Computed values

## Cr$_3$Mo$_3$Ge$_2$ (space group R32)
r²SCAN results
cell volume per atom: 13.5 A^3/atom

## TaNbC2 (space group R3m), O substituting for C (site 2 of 8), 4.17% O
r²SCAN results
a: 3.168 Å
length of lattice vector c: 62.02 Å
mean dopant–neighbour distance over the 6 closest atoms: 2.400 Å
ΔV$_{atom}$/V$_{atom}$: 0.421 %

## ScTe4 (space group P4/mcc), (101) surface, 9.7 Å film
PET-MAD-S 1.6 (machine-learned potential) results
surface energy per unit area: 0.24 J/m²

## Mn2Rh3Ge (space group Cmmm), (010) surface, 12.8 Å film
PBEsol results
surface energy per unit area: 1.65 J/m²

## (010)-oriented MnFe$_5$Al$_6$ surface (space group Cmmm), d$_{slab}$ = 12.1 Å
r²SCAN results
near-Fermi-level density of states (DOS, window half-width ≈ 0.2 eV): 0.524 states/eV per atom
near-E$_F$ spin polarization: -28.53 %
maximum site-projected spin moment: 3.288 μB

## Mo10Si5P (space group I422), Sb substituting for Si (next to 8 Mo and 2 P), 1 in 15
PBEsol results
near-Fermi-level density of states (DOS, window half-width ≈ 0.4 eV): 0.715 states/eV per atom

## KIO3 (space group R3)
HSE06 results
calculated largest spacing between adjacent energy levels near the Fermi level: 4.155 eV
calculated energy separation between the highest filled and lowest empty states: 4.155 eV
measured: KIO3 (P1): optical gap 4.02 eV (single crystal, 298 K, optical absorption edge)

## Zn$_4$Se$_2$STe (space group I$\bar{4}$2m)
r²SCAN results
calculated bandgap: 1.93 eV

## Y$_3$TaO$_7$ (space group Cmcm), Sr substitutional on Y (Sr$_{\mathrm{Y}}$) (8-fold site), substituted fraction x = 1/12
r²SCAN results
remark: doubtful: the cell's symmetry or starting geometry may have kept it from a lower structure
total spin moment per cell: 0.339 μB
maximum site-projected spin moment: 0.158 μB

## GaSF, sheet
HSE06 results
calculated largest spacing between adjacent energy levels near the Fermi level: 4.640 eV
calculated energy separation between the highest filled and lowest empty states: 4.640 eV

## (100)-oriented YRu$_2$GeSi surface (space group I4mm), d$_{slab}$ = 8.3 Å
r2SCAN-L results
work function: 4.34 eV

## Sc3RhGaAl2Sn2 (space group Amm2), (010) surface, 6.0 Å film
SG4 results
work function: 3.81 eV

## CaMnSb2 (space group P4/nmm)
r²SCAN results
remark: not the ground state
a: 4.348 Å
length of lattice vector c: 11.20 Å

## Sn$_8$GeSi$_7$ (space group P$\bar{4}$)
r²SCAN results
a: 6.010 Å
length of lattice vector c: 12.01 Å

## NbSn$_3$S$_8$ (space group C2/m), sheet, 2-layer-thick film
r²SCAN results
remark: doubtful: the cells may differ in a second way, such as a distortion that only some of them made, so their differences needn't come from the stated change
near-Fermi-level density of states (DOS, window half-width ≈ 0.2 eV): 0.177 states/eV per atom

## (100)-oriented Li$_2$GeF$_6$ surface (space group P4$_2$/mnm), d$_{slab}$ = 9.2 Å
HISS results
E$_{vac}$ − E$_{CBM}$: 3.58 eV